* Co(0001) coating on Ta₂C(011̄1): r2SCAN+rVV10 separation between the metal and substrate slabs 2.06 Å